Relaxed structures from a DFT study of Si on P's site at the In core of the 90° Shockley partial in InP (F-43m)

They can include metastable forms and reference structures, such as a clean host or a free molecule. Learned potentials proposed many of the starting structures, and made any amorphous part.

The defect in the dipole's cell (In288P287Si, charge +1), relaxed in r2SCAN:
576
Lattice="20.4103 -20.5032 0.021 22.9027 20.5032 -0.0398 0 0 16.707" pbc="T T T"
P 11.423 -10.685 0.024
P 21.137 -7.26 0.005
P 28.304 -7.264 0.004
In 23.545 -6.396 0.003
In 30.703 -6.428 0.026
P 30.781 -3.864 0.011
P 37.693 -3.928 -0.003
P 8.851 -3.828 0.029
P 16.495 -3.84 -0.001
P 23.695 -3.836 0.001
In 18.937 -2.986 0.003
In 26.101 -2.959 -0.007
P 3.577 -0.44 0.019
In 8.19 0.498 0.047
P 36.881 2.933 -0.011
P 22.073 2.989 -0.006
P 15.017 3.11 0.007
In 17.396 3.908 0.01
In 24.491 3.866 -0.011
In 10.303 3.955 0.003
P 17.447 6.449 0.013
P 24.602 6.42 -0.005
P 31.885 6.354 0.037
In 34.31 7.24 -0.007
In 12.671 7.276 -0.005
In 19.842 7.287 0.001
In 27.023 7.266 -0.001
P 12.653 9.81 -0.005
P 19.846 9.836 0.006
P 27.056 9.827 -0.009
In 15.05 10.637 0.039
In 22.243 10.695 -0.009
In 29.477 10.682 0
P 29.444 13.246 -0.024
P 22.188 13.253 -0.017
In 17.396 14.028 -0.003
In 24.594 14.103 -0.027
In 31.868 3.777 0.112
P 15.008 13.182 0.092
In 14.549 0.599 0.207
In 33.183 -3.087 0.288
P 33.931 -0.617 0.899
In 12.072 0.592 1.539
P 36.004 -0.63 1.737
P 12.767 -3.739 1.949
In 12.678 -6.322 2.036
P 30.048 -0.498 2.009
In 25.384 0.446 1.994
In 40.855 0.449 2.021
P 11.442 3.04 2.049
In 23.22 17.509 2.042
P 22.856 20.06 2.013
P 17.628 -17.506 2.08
In 20.036 -16.646 2.082
P 19.913 -14.093 2.085
P 27.081 -14.04 2.07
In 15.03 -13.267 2.094
In 22.316 -13.235 2.086
P 15.038 -10.688 2.091
P 22.285 -10.68 2.086
P 29.448 -10.662 2.085
In 31.861 -9.887 2.097
In 10.22 -9.775 2.112
In 17.463 -9.823 2.094
In 24.682 -9.816 2.088
P 31.845 -7.353 2.098
P 17.519 -7.255 2.1
P 24.721 -7.263 2.088
P 10.236 -7.189 2.098
In 19.944 -6.402 2.095
In 27.119 -6.418 2.087
P 27.227 -3.862 2.079
P 5.225 -3.816 2.099
P 20.103 -3.842 2.104
In 36.513 -3.142 2.1
In 22.526 -2.967 2.086
In 29.623 -3.038 2.096
In 7.654 -2.933 2.133
In 15.289 -2.938 2.065
P 15.9 -0.442 2.123
P 22.939 -0.426 2.061
In 4.783 0.435 2.112
In 18.278 0.428 2.112
P 4.391 2.981 2.062
P 18.516 2.983 2.095
P 25.71 2.992 2.065
In 35.546 3.716 2.077
In 28.165 3.824 2.073
In 6.738 3.924 2.054
In 20.91 3.857 2.09
In 13.805 3.955 2.07
P 35.512 6.309 2.067
P 21.01 6.413 2.09
P 28.245 6.391 2.081
P 13.849 6.484 2.096
In 30.679 7.237 2.129
In 9.06 7.307 2.05
In 16.257 7.271 2.103
In 23.412 7.282 2.087
P 16.25 9.814 2.121
P 23.441 9.841 2.082
P 30.708 9.818 2.091
In 18.642 10.665 2.097
In 25.853 10.698 2.079
P 18.588 13.216 2.095
P 25.816 13.26 2.067
In 20.975 14.086 2.074
In 28.235 14.122 2.068
P 20.835 16.642 2.053
In 34.227 -6.535 2.226
P 7.239 -0.381 2.216
P 33.035 2.881 2.25
P 34.164 -3.999 2.411
In 32.351 0.415 2.651
P 12.343 -0.441 3.89
P 39.564 -0.439 4.036
In 28.826 0.428 4.041
In 37.084 0.424 3.983
In 11.639 -2.91 4.097
P 3.528 -0.453 4.138
P 26.44 -0.439 4.135
In 1.125 0.435 4.129
P 14.935 2.973 4.134
P 36.853 2.966 4.144
P 7.881 3.11 4.139
In 39.289 3.84 4.122
In 10.266 3.957 4.133
P 10.259 6.493 4.129
P 24.431 16.645 4.133
In 19.632 17.524 4.127
P 21.224 -17.518 4.172
In 23.618 -16.653 4.174
P 16.278 -14.103 4.176
P 23.504 -14.101 4.174
In 18.696 -13.244 4.173
In 25.891 -13.234 4.175
P 11.425 -10.689 4.19
P 18.678 -10.684 4.176
P 25.851 -10.687 4.177
In 28.246 -9.857 4.176
In 13.836 -9.775 4.173
In 21.09 -9.827 4.176
P 21.141 -7.269 4.178
P 28.247 -7.32 4.179
P 13.866 -7.19 4.159
In 30.66 -6.587 4.192
In 16.313 -6.369 4.185
In 23.545 -6.402 4.176
In 9.034 -6.251 4.186
P 30.641 -4.066 4.169
P 37.699 -3.905 4.202
P 16.434 -3.802 4.199
P 23.689 -3.846 4.173
P 9.067 -3.639 4.186
In 3.932 -3 4.171
In 18.902 -2.967 4.186
In 26.093 -2.986 4.167
P 19.354 -0.434 4.242
In 14.734 0.402 4.214
In 21.788 0.437 4.182
P 29.357 2.946 4.184
P 22.091 2.987 4.172
In 17.325 3.836 4.173
In 24.509 3.857 4.158
P 31.881 6.348 4.241
P 17.414 6.392 4.188
P 24.619 6.419 4.167
In 34.312 7.229 4.16
In 12.658 7.3 4.18
In 19.811 7.252 4.177
In 27.039 7.28 4.166
P 12.643 9.835 4.181
P 19.831 9.806 4.18
P 27.083 9.849 4.163
In 15.054 10.619 4.216
In 22.228 10.676 4.171
In 29.506 10.728 4.171
P 22.176 13.233 4.162
P 29.511 13.31 4.152
In 17.395 14.044 4.188
In 24.578 14.089 4.153
In 8.36 0.589 4.347
In 31.851 3.77 4.332
P 15.027 13.156 4.267
In 32.926 -3.123 4.49
P 32.252 -0.635 5.129
In 10.836 0.588 5.648
P 30.173 -0.632 5.951
P 36.125 -0.503 6.132
In 40.802 0.433 6.13
P 5.194 -3.853 6.246
In 29.583 -3.124 6.243
In 7.608 -2.941 6.236
P 6.972 -0.445 6.247
P 4.377 2.986 6.246
P 11.439 3.035 6.179
In 6.742 3.903 6.24
In 13.828 3.863 6.229
In 28.13 3.854 6.246
P 13.839 6.416 6.246
P 35.562 6.396 6.248
In 9.06 7.296 6.222
P 25.803 13.238 6.239
In 20.97 14.089 6.246
In 28.22 14.094 6.237
P 20.822 16.647 6.218
In 23.208 17.514 6.214
P 22.827 20.066 6.16
P 17.597 -17.517 6.255
In 20.011 -16.656 6.257
P 19.9 -14.1 6.265
P 27.08 -14.055 6.271
In 15.072 -13.221 6.266
In 22.305 -13.243 6.263
P 15.054 -10.654 6.26
P 22.276 -10.687 6.268
P 29.449 -10.667 6.265
In 31.854 -9.868 6.292
In 10.222 -9.779 6.276
In 17.479 -9.813 6.263
In 24.674 -9.825 6.266
P 17.53 -7.253 6.261
P 24.707 -7.274 6.269
P 31.845 -7.332 6.303
P 10.235 -7.193 6.268
In 19.953 -6.402 6.266
In 27.109 -6.448 6.273
In 12.67 -6.309 6.269
P 27.191 -3.896 6.268
P 20.108 -3.846 6.263
P 12.738 -3.721 6.28
In 22.53 -2.975 6.263
In 36.506 -3.05 6.275
In 15.244 -2.926 6.31
P 22.941 -0.435 6.273
In 4.609 0.428 6.255
In 18.123 0.431 6.321
In 25.351 0.46 6.252
P 18.491 2.975 6.264
P 25.69 3.002 6.259
In 20.897 3.841 6.256
In 35.641 3.839 6.274
P 21.003 6.4 6.263
P 28.234 6.412 6.263
In 16.236 7.249 6.276
In 23.408 7.266 6.254
In 30.666 7.263 6.305
P 16.242 9.796 6.301
P 23.436 9.825 6.256
P 30.703 9.835 6.267
In 18.637 10.647 6.268
In 25.848 10.678 6.251
P 18.591 13.197 6.266
In 34.237 -6.527 6.37
P 15.662 -0.387 6.435
P 33.221 2.937 6.43
P 34.189 -3.985 6.487
In 33.846 0.463 6.821
P 10.552 -0.441 8.026
In 29.127 0.435 8.194
In 37.361 0.401 8.166
In 10.289 3.93 8.248
P 21.212 -17.519 8.347
In 23.603 -16.645 8.343
In 25.891 -13.201 8.347
P 13.889 -7.219 8.341
P 8.842 -3.827 8.318
In 3.939 -3.011 8.339
In 26.101 -2.959 8.348
In 11.259 -2.923 8.274
P 3.473 -0.467 8.342
P 39.748 -0.455 8.273
P 26.639 -0.433 8.265
In 1.062 0.428 8.322
In 8.171 0.433 8.288
In 21.752 0.44 8.344
P 36.879 2.932 8.344
P 7.94 2.998 8.299
P 29.392 2.974 8.312
P 15.006 3.099 8.34
In 24.489 3.863 8.345
In 39.29 3.853 8.32
P 24.6 6.417 8.35
P 10.256 6.465 8.301
In 34.311 7.241 8.339
In 12.662 7.264 8.326
P 12.65 9.8 8.342
P 27.055 9.822 8.346
In 22.236 10.687 8.344
P 22.177 13.244 8.336
P 29.442 13.24 8.334
In 24.582 14.091 8.328
P 24.43 16.648 8.3
In 19.637 17.492 8.318
P 16.279 -14.092 8.359
P 23.507 -14.091 8.352
In 18.697 -13.235 8.357
P 11.424 -10.684 8.365
P 18.674 -10.675 8.358
P 25.874 -10.654 8.356
In 13.84 -9.794 8.354
In 21.086 -9.819 8.356
In 28.278 -9.822 8.357
P 21.137 -7.26 8.36
P 28.304 -7.268 8.362
In 8.959 -6.385 8.363
In 16.331 -6.397 8.355
In 23.545 -6.396 8.358
In 30.702 -6.43 8.38
P 30.782 -3.865 8.365
P 37.691 -3.931 8.352
P 16.489 -3.842 8.353
P 23.695 -3.836 8.355
In 18.931 -2.988 8.358
P 19.34 -0.45 8.373
P 22.069 2.987 8.352
In 17.385 3.9 8.353
P 17.441 6.441 8.364
P 31.886 6.354 8.39
In 19.835 7.28 8.352
In 27.022 7.262 8.354
P 19.84 9.829 8.359
In 15.046 10.632 8.388
In 29.476 10.678 8.36
P 15.006 13.178 8.444
In 17.393 14.026 8.35
In 31.868 3.778 8.465
In 33.184 -3.087 8.643
In 14.559 0.588 8.564
P 33.933 -0.617 9.254
In 12.036 0.641 9.773
P 36.006 -0.632 10.093
P 12.754 -3.681 10.308
In 25.384 0.445 10.349
P 11.452 3.075 10.326
P 17.624 -17.509 10.437
In 20.03 -16.645 10.44
P 19.91 -14.093 10.442
P 27.087 -14.066 10.426
In 15.028 -13.265 10.448
In 22.311 -13.233 10.438
P 15.035 -10.685 10.446
P 22.284 -10.679 10.441
P 29.452 -10.69 10.441
In 31.859 -9.896 10.445
In 17.46 -9.823 10.448
In 24.681 -9.817 10.443
P 24.721 -7.264 10.443
P 10.234 -7.207 10.444
In 19.941 -6.405 10.45
In 27.12 -6.421 10.443
In 12.654 -6.278 10.393
P 27.227 -3.864 10.433
P 5.19 -3.839 10.427
In 15.272 -2.95 10.417
In 22.524 -2.969 10.44
In 29.623 -3.039 10.45
P 7.085 -0.461 10.395
P 30.05 -0.5 10.361
P 22.941 -0.429 10.42
In 4.649 0.44 10.394
In 40.847 0.446 10.388
P 4.388 2.992 10.41
P 18.499 2.981 10.447
P 25.708 2.99 10.42
In 35.546 3.717 10.431
In 28.164 3.822 10.427
In 6.753 3.898 10.35
In 20.898 3.851 10.444
In 13.818 3.973 10.396
P 35.509 6.312 10.418
P 21.002 6.406 10.443
P 28.244 6.387 10.435
P 13.846 6.497 10.437
In 9.072 7.274 10.395
In 23.405 7.274 10.44
P 23.433 9.832 10.435
P 30.708 9.812 10.446
In 18.641 10.665 10.449
In 25.845 10.686 10.434
P 18.586 13.216 10.449
P 25.804 13.246 10.419
In 20.973 14.084 10.428
In 28.224 14.103 10.432
P 20.836 16.64 10.408
In 23.223 17.506 10.396
P 22.845 20.056 10.391
In 10.222 -9.779 10.455
P 31.844 -7.361 10.45
P 17.516 -7.256 10.456
P 20.1 -3.844 10.457
In 36.513 -3.144 10.455
In 7.64 -3.02 10.48
P 15.855 -0.448 10.513
In 18.244 0.428 10.489
In 30.678 7.235 10.482
In 16.257 7.275 10.452
P 16.248 9.816 10.472
In 34.225 -6.539 10.579
P 33.035 2.881 10.603
P 34.165 -4.002 10.765
In 32.352 0.415 11.004
P 12.128 -0.348 12.273
In 37.084 0.425 12.342
P 39.564 -0.441 12.404
In 28.829 0.427 12.393
In 10.352 3.903 12.438
P 21.23 -17.521 12.526
In 23.617 -16.644 12.523
P 16.275 -14.104 12.529
P 23.502 -14.096 12.528
In 18.693 -13.244 12.528
In 25.892 -13.24 12.521
P 11.421 -10.689 12.543
P 18.675 -10.685 12.53
P 25.854 -10.694 12.529
In 28.251 -9.868 12.527
In 13.828 -9.765 12.522
In 21.086 -9.828 12.53
P 21.14 -7.271 12.531
P 28.249 -7.33 12.532
P 13.857 -7.179 12.503
In 30.661 -6.591 12.544
In 16.306 -6.368 12.54
In 23.543 -6.402 12.529
In 9.036 -6.239 12.536
P 30.64 -4.07 12.522
P 23.688 -3.847 12.525
Si 9.069 -3.644 12.523
In 3.951 -3.011 12.525
In 18.898 -2.972 12.539
In 26.092 -2.986 12.519
In 11.567 -2.883 12.46
P 3.552 -0.452 12.512
P 26.444 -0.44 12.487
In 1.137 0.431 12.499
In 21.782 0.435 12.536
In 7.769 0.641 12.506
P 29.358 2.945 12.538
P 14.912 2.996 12.486
P 22.083 2.984 12.525
P 36.852 2.967 12.499
P 7.926 3.128 12.494
In 17.319 3.839 12.527
In 39.288 3.84 12.478
In 24.503 3.852 12.512
P 10.261 6.443 12.489
P 17.409 6.396 12.54
P 24.612 6.412 12.52
In 34.311 7.231 12.513
In 12.654 7.293 12.525
In 19.809 7.252 12.531
In 27.032 7.27 12.52
P 12.638 9.828 12.533
P 19.83 9.807 12.533
P 27.073 9.835 12.516
In 22.227 10.677 12.525
In 29.494 10.717 12.525
P 22.176 13.234 12.516
P 29.51 13.284 12.504
In 17.394 14.042 12.543
In 24.58 14.089 12.506
P 24.441 16.648 12.488
In 19.637 17.523 12.484
P 37.702 -3.906 12.557
P 16.433 -3.803 12.551
P 19.347 -0.437 12.6
In 14.629 0.434 12.55
P 31.881 6.347 12.595
In 15.051 10.615 12.568
P 15.025 13.153 12.621
In 31.851 3.77 12.685
In 32.926 -3.125 12.844
P 32.251 -0.637 13.482
P 30.173 -0.633 14.304
P 36.121 -0.504 14.486
In 40.819 0.434 14.492
In 11.409 0.629 14.455
P 22.852 20.069 14.535
P 17.604 -17.517 14.609
In 20.019 -16.658 14.612
P 19.901 -14.102 14.619
P 27.089 -14.053 14.619
In 15.07 -13.221 14.617
In 22.304 -13.243 14.619
P 15.051 -10.655 14.606
P 22.276 -10.687 14.621
P 29.454 -10.68 14.616
In 31.857 -9.871 14.648
In 10.224 -9.786 14.638
In 17.476 -9.813 14.617
In 24.672 -9.825 14.614
P 17.53 -7.254 14.612
P 24.707 -7.274 14.62
P 10.234 -7.214 14.625
In 19.952 -6.404 14.618
In 27.108 -6.448 14.622
In 12.66 -6.307 14.615
P 27.19 -3.896 14.619
P 5.206 -3.833 14.621
P 20.108 -3.849 14.614
P 12.761 -3.712 14.612
In 29.583 -3.125 14.595
In 36.506 -3.051 14.628
In 7.654 -3.002 14.572
In 22.53 -2.977 14.616
P 22.947 -0.439 14.62
In 4.664 0.445 14.615
In 25.355 0.459 14.603
P 4.395 2.997 14.592
P 18.482 2.978 14.618
P 25.689 3.001 14.61
P 11.459 3.126 14.593
In 20.893 3.842 14.609
In 35.639 3.841 14.629
In 6.755 3.913 14.629
In 13.888 3.918 14.607
In 28.13 3.852 14.599
P 21.002 6.402 14.616
P 28.233 6.409 14.616
P 35.558 6.399 14.604
P 13.844 6.455 14.606
In 9.074 7.282 14.582
In 16.25 7.265 14.632
In 23.407 7.268 14.607
P 23.437 9.828 14.61
P 30.703 9.83 14.62
In 18.643 10.654 14.622
In 25.85 10.684 14.602
P 18.596 13.203 14.621
P 25.81 13.246 14.592
In 20.976 14.094 14.6
In 28.23 14.105 14.575
P 20.835 16.653 14.574
In 23.225 17.517 14.572
P 31.845 -7.334 14.657
In 34.237 -6.528 14.724
In 15.251 -2.922 14.666
P 7.101 -0.437 14.65
In 18.097 0.435 14.663
In 30.665 7.261 14.659
P 16.247 9.808 14.656
P 34.189 -3.986 14.84
P 15.618 -0.369 14.757
P 33.22 2.938 14.784
In 33.843 0.463 15.174
P 10.543 -0.501 16.519
In 29.127 0.435 16.547
In 37.36 0.403 16.517
In 11.291 -3.007 16.621
P 39.746 -0.455 16.622
P 26.639 -0.433 16.618
P 21.227 -17.521 16.697
In 23.617 -16.649 16.707
P 16.28 -14.091 16.71
P 23.512 -14.094 16.704
In 18.697 -13.235 16.71
In 25.891 -13.194 16.7
P 18.674 -10.675 16.71
P 25.874 -10.649 16.702
In 13.842 -9.803 16.704
In 21.086 -9.819 16.709
In 28.278 -9.816 16.702
P 13.895 -7.232 16.679
In 8.962 -6.389 16.711
In 16.333 -6.397 16.705
In 3.962 -2.995 16.705
P 19.349 -0.449 16.697
In 1.133 0.429 16.678
In 21.759 0.442 16.685
P 7.947 3.042 16.691
P 29.392 2.974 16.666
In 39.292 3.854 16.671
P 10.263 6.482 16.675
P 24.451 16.663 16.665
In 19.639 17.493 16.67
